Calculations on an N-vacancy–2H complex near the interface of an Al2O3 overlayer on Al0.25Ga0.75N(0001) (1.5 Å into the Al0.25Ga0.75N from interface 1, the Ga face, (0001), of Al0.25Ga0.75N against Al2O3) with HISS (remark: one site in one model; a metastable level in HSE06; the same calculation in HSE06 missed its lab check) yield a +1/0 CTL relative to the Al0.25Ga0.75N VBM of 3.90 eV and a 0/-1 CTL relative to the Al0.25Ga0.75N VBM of 3.23 eV. Calculations on a Ga vacancy near the interface of SiO2 on polar Al0.25Ga0.75N (3.9 Å into the Al0.25Ga0.75N from interface 2, the N face, (000-1), of Al0.25Ga0.75N against SiO2, at a site bonded to 4 N) with TASK (remark: one site in one model; the defect moves or rebonds away from this site; the same calculation in HSE06 missed its lab check) yield a +2/0 CTL relative to the Al0.25Ga0.75N VBM of 0.63 eV.